wet-etch step in which HBr in water breaks the Ga-N bond of the GaN cluster model Ga(OH)2(H2O)-NHGa(OH)2(H2O), reactants plus 3 explicit H2O, preformed etchant complex conc. 1 M, incoming group attaches to the metal first by ωB97M-V/C-PCM//B3LYP-D4 (remark: this method missed its lab check; the metal has fewer neighbors than in many solids, so may react far more easily than its film; the metal may hold too few waters; ωB97M-V's barriers on metals are below measured ones; forms with a further bridge, which can be much lower, were left out) → Gibbs energy of activation at 25 °C taken as the largest increase from the reactants or any preceding minimum 41.6 kJ/mol, log10 of the Eyring rate constant per bond (s⁻¹) at 25 °C and 1 M preassociated etchant 5.5
wet-etch step in which HF in water breaks the Ti-O bond of the TiO2 cluster model TiF3-OTi(OH)3, alternative path (not the lowest found) with the incoming ligand adding to the metal first, 3 extra explicit waters, 1 M etchant by PBE0-D3(BJ)/SMD//B3LYP-D4 (remark: this method missed its lab check; the metal has fewer neighbors than in many solids, so may react far more easily than its film; the metal may hold too few waters; ωB97M-V's barriers on metals are below measured ones; forms with a further bridge, which can be much lower, were left out) → Gibbs energy of activation at 25 °C taken as the largest increase from the reactants or any preceding minimum 44.2 kJ/mol
Si–O scission in Si(OH)3-OH by HCl(aq), direct mechanism without adduct formation, not the lowest-energy route found, 3 extra explicit waters, 1 mol L⁻¹ pre-associated etchant by ωB97M-V/C-PCM//B3LYP-D4 (remark: this method missed its lab check) → Gibbs energy of activation at 25 °C taken as the largest increase from the reactants or any preceding minimum 68.8 kJ/mol
Si–Si bond cleavage by HF in water at the (100)-like SiF2-Si edge site of the H-terminated Si10 cage cluster, 3 additional explicit water molecules, 1 M etchant, associative mechanism by PBE0-D3(BJ)/SMD//B3LYP-D4 (remark: this method missed its lab check; B3LYP-D4 and ωB97M-V disagree, so the saddle may be misplaced) → Gibbs energy of activation at 25 °C taken as the largest increase from the reactants or any preceding minimum 66.5 kJ/mol, log10 of the per-bond transition state theory rate in s⁻¹ at 25 °C in 1 M etchant 1.1
wet-etch step in which H3PO4 in water breaks the In-N bond of the InN cluster model InCl2(H2O)-NH2, microsolvated by 3 extra waters, 1 mol/L etchant, metal binds the entering ligand first by ωB97M-V/SMD//B3LYP-D4 (remark: this method missed its lab check; the metal has fewer neighbors than in many solids, so may react far more easily than its film; the metal may hold too few waters; ωB97M-V's barriers on metals are below measured ones) → Gibbs energy of activation at 25 °C taken as the largest increase from the reactants or any preceding minimum 68.2 kJ/mol, log10 of the per-bond transition state theory rate in s⁻¹ at 25 °C in 1 M etchant 0.8
aqueous cleavage of the B-N bond of B(OH)2-NHBH2 (a cluster model of boron nitride) by HF with H3O⁺, 3 additional explicit water molecules, 1 M preassociated etchant, associative pathway by ωB97M-V/C-PCM//B3LYP-D4 (remark: this method missed its lab check) → Gibbs energy of activation at 25 °C taken as the largest increase from the reactants or any preceding minimum 63.7 kJ/mol, log10 of the Eyring rate constant per bond (s⁻¹) at 25 °C and 1 M preassociated etchant 1.6
aqueous cleavage of the Si-C bond of Si(OH)3-CH2Cl (a cluster model of a low-k film, as made or after a plasma) by water, in neat water with 3 additional explicit waters, associative route by ωB97M-V/SMD//B3LYP-D4 (remark: this method missed its lab check) → Gibbs energy of activation at 25 °C taken as the largest increase from the reactants or any preceding minimum 170.8 kJ/mol, log10 k (Eyring, per bond, k in s⁻¹, 25 °C, pure water) -17.1
low-k OSG Si-C scission by OH⁻(aq) with N(CH3)4⁺(aq) (cluster model SiF3-CH3), 3 additional explicit water molecules, 1 M preassociated etchant, associative pathway by PBE0-D3(BJ)/SMD//B3LYP-D4 (remark: this method missed its lab check) → Gibbs energy of activation at 25 °C taken as the largest increase from the reactants or any preceding minimum 142.6 kJ/mol, log10 of the Eyring rate constant per bond (s⁻¹) at 25 °C and 1 M preassociated etchant -12.2
hydrolysis of the Si–N bond in the SiCN cluster model Si(CH3)(OH)2-NHSiH3 by H2O in aqueous solution, in neat water with 3 additional explicit waters, associative route by LC-ωPBE-D3(BJ)/SMD//B3LYP-D4 (remark: this method missed its lab check; ωB97M-V's Si-N barriers are far below those from measured etch rates) → Gibbs energy of activation at 25 °C taken as the largest increase from the reactants or any preceding minimum 97.1 kJ/mol, log10 k (Eyring, per bond, k in s⁻¹, 25 °C, pure water) -4.2
wet-etch step in which H3PO4 in water breaks the Si-O bond of the SiO2 cluster model Si(OSiH3)3-OSiH3, explicit solvation by 3 further H2O, 1 mol dm⁻³ etchant, associative mechanism as an alternative to the lowest route found by ωB97M-V/C-PCM//B3LYP-D4 (remark: this method missed its lab check) → Gibbs energy of activation at 25 °C taken as the largest increase from the reactants or any preceding minimum 92.0 kJ/mol
H3PO4-induced splitting of the Si–N bond in a water-solvated silicon nitride cluster (Si(OH)3-NH2), 4 additional explicit water molecules, 1 M etchant, associative mechanism by r2SCAN-D4/SMD//B3LYP-D4 (remark: this method missed its lab check; ωB97M-V's Si-N barriers are far below those from measured etch rates) → Gibbs energy of activation at 25 °C taken as the largest increase from the reactants or any preceding minimum 21.5 kJ/mol, log10 of the per-bond transition state theory rate in s⁻¹ at 25 °C in 1 M etchant 9.0
aqueous cleavage of the Hf-O bond of Hf(OH)3-OTi(OH)3 (a cluster model of doped or mixed HfO2) by OH⁻, explicit solvation by 3 extra waters, 1 molar etchant, hydrolytic mechanism by ωB97M-V/SMD//B3LYP-D4 (remark: this method missed its lab check; the metal has fewer neighbors than in many solids, so may react far more easily than its film; the metal may hold too few waters; ωB97M-V's barriers on metals are below measured ones; forms with a further bridge, which can be much lower, were left out) → Gibbs energy of activation at 25 °C taken as the largest increase from the reactants or any preceding minimum 69.5 kJ/mol, log10 of the per-bond transition state theory rate in s⁻¹ at 25 °C in 1 M etchant 0.6
aqueous cleavage of the Si-O bond of Si(OH)-O at a corner of the prism Si6O9, on the edge between its two triangles, whose other corners bear H (a cluster model of SiO2) by water, in neat water with 3 additional explicit waters, associative route by r2SCAN-D4/SMD//B3LYP-D4 (remark: this method missed its lab check) → Gibbs energy of activation at 25 °C taken as the largest increase from the reactants or any preceding minimum 84.1 kJ/mol, log10 k (Eyring, per bond, k in s⁻¹, 25 °C, pure water) -1.9
Si–O bond cleavage in Si(OH)3-OH by F⁻ in aqueous solution, 3 additional explicit water molecules, 1 M etchant, associative mechanism by LC-ωPBE-D3(BJ)/SMD//B3LYP-D4 (remark: this method missed its lab check) → Gibbs energy of activation at 25 °C taken as the largest increase from the reactants or any preceding minimum 82.8 kJ/mol, log10 of the per-bond transition state theory rate in s⁻¹ at 25 °C in 1 M etchant -1.7
Si(OSiH3)F2–OSiH3 + H3O⁺(aq) (Si–O acid hydrolysis, SiO2 cluster model), 3 additional explicit water molecules, 1 M etchant, associative mechanism by LC-ωPBE-D3(BJ)/SMD//B3LYP-D4 (remark: this method missed its lab check; probably too high, as the hydronium must stay beside the bond) → Gibbs energy of activation at 25 °C taken as the largest increase from the reactants or any preceding minimum 81.2 kJ/mol, log10 of the per-bond transition state theory rate in s⁻¹ at 25 °C in 1 M etchant -1.4
acid hydrolysis of the Si–N bond in the silicon nitride cluster model Si(OH)3-NHSiF3 by H3O⁺ in aqueous solution, 3 additional explicit water molecules, 1 M etchant, associative mechanism by ωB97M-V/SMD//B3LYP-D4 (remark: this method missed its lab check; probably too high, as the hydronium must stay beside the bond; ωB97M-V's Si-N barriers are far below those from measured etch rates) → Gibbs energy of activation at 25 °C taken as the largest increase from the reactants or any preceding minimum 81.0 kJ/mol, log10 of the per-bond transition state theory rate in s⁻¹ at 25 °C in 1 M etchant -1.4, per-bond log_10(k_TST/L mol⁻¹ s⁻¹) at 25 °C in the dilute limit -1.4